Calculations on a defect pair of fluorine in an interstitial position and a substitutional chlorine impurity at the oxygen site in baddeleyite (zirconium(IV) oxide) (charge +1, spin 1/2, on the O site with 3 Zr at a mean 2.09 Å, about C1 symmetry, nucleus: O with 3 Zr at 2.05 to 2.16 Å, 4.6 Å from the atom with the most spin) with HSE06 (remark: this charge is never the stable one) yield a principal ¹⁷O hyperfine value (smallest in size) of -0.42 MHz, a principal ¹⁷O hyperfine value (middle in size) of -0.47 MHz, a principal ¹⁷O hyperfine value (largest in size) of -19.0 MHz and a core-polarization part of the isotropic ¹⁷O hyperfine coupling of 5.24 MHz.

With TASK, we obtain for Ga on As's site near the interface of Al2O3 on cation-terminated In0.5Ga0.5As(001) (2.6 Å into the In0.5Ga0.5As from interface 1, the upper cation-terminated (001) face of In0.5Ga0.5As against Al2O3, at a site bonded to 2 Ga + 2 In) (remark: one site in one model; includes a wider rearrangement of the stack; not converged with the cell's size; its depth differs with its charge; the same calculation in HSE06 missed its lab check) an effective correlation energy U (charge +1) of -0.72 eV and an effective correlation energy U (charge 0) of 1.34 eV.